Simulation summary

- CoAl2 in P-3m1: MACE-MPA-0 (machine-learned potential) lowest zone-centre optic mode frequency (negative when imaginary) 157.0 cm-1
- RbLiTe₂ in P6₃/mmc, under 1.5 GPa: GGA-PBEsol lowest zone-centre optic mode frequency (negative when imaginary) -37.01 cm-1
- Al2NP in P3m1: GGA-PBE lowest zone-centre optic mode frequency (negative when imaginary) 148.8 cm-1
- Ni₂TlAl in P4/mmm: MACE-MPA-0 (machine-learned potential) lowest zone-centre optic mode frequency (negative when imaginary) 22.90 cm-1
- SiC in R3̄m: PBE+D3 lowest zone-centre optic mode frequency (negative when imaginary) 204.0 cm-1
- Zr₃Sn in Fm3̄m: PET-OMat-S (machine-learned potential) lowest zone-centre optic mode frequency (negative when imaginary) 122.1 cm-1
- GaN, under biaxial strain of +0.75% in the (0001) plane: GFN1-xTB (tight binding) lowest zone-centre optic mode frequency (negative when imaginary) 96.56 cm-1
- CsAlSe₂ in Fd3̄m: MACE-MPA-0 (machine-learned potential) lowest zone-centre optic mode frequency (negative when imaginary) -118.9 cm-1